Calculated properties

LDA run on ferroelectric orthorhombic ZrO2, (100) slab, 5.3 Å slab (remark: doubtful: it includes the strain energy of another functional's geometry) finished: surface energy γ = 1.62 J/m^2; vs experimental value: ZrO2 (monoclinic, P21/c): mean surface energy = 1.9 J/m² (surface enthalpy, derived from calorimetric data)
SevenNet-l3i5 (machine-learned potential) run on TaNiSi (space group #216), (110) slab, 4.0 Å slab finished: surface energy γ = 1.93 J/m^2
PBE run on Sn2HfGeN4 (space group #8), Al replacing Ge (Al_Ge), substituted fraction x = 1/4 finished: a = 9.497 angstrom, lattice constant b = 5.891 angstrom, cell parameter along the c axis = 5.320 angstrom, avg. dopant–NN distance (4 neighbors) = 1.909 angstrom, ΔV/V (per-atom volumes) = -0.661 %
PBE run on SnS (space group Pnma), (010) surface, 8.0 Å film finished: valence band maximum below the vacuum level = 5.14 eV; vs experimental value: SnS (Pnma): ionisation energy = 4.71 eV (single crystal, 300 K, XPS)
r2SCAN run on Pb7S6Se (space group C2/m), (110) surface, 8.3 Å film finished: electron affinity χ = 3.43 eV
MACE-MPA-0 (machine-learned potential) run on AgTlTe (space group Pnma), (010) surface, 9.9 Å film finished: surface energy γ = 0.18 J/m^2
HSE06 run on HfThSi2O8 (space group #119), (100) slab, 3.4 Å slab finished: theoretical bandgap = 5.20 eV
PBE+D3(BJ) run on 1T-SnSe2, nanosheet, 1-layer-thick film finished: valence band maximum below the vacuum level = 5.96 eV
PBEsol run on LaH3 (space group #225), (110) slab, 11.7 Å slab finished: valence band maximum below the vacuum level = 2.46 eV
GFN1-xTB (tight binding) run on Cu2BrCl (space group P-4m2) finished: incompressibility = 55 GPa
SevenNet-l3i5 (machine-learned potential) run on MgZnO2 (space group #166), (10-10) slab, 4.3 Å slab finished: surface energy γ = 1.65 J/m^2
PBE run on wurtzite InN, (11-20) slab, 3.6 Å slab finished: surface energy γ = 1.05 J/m^2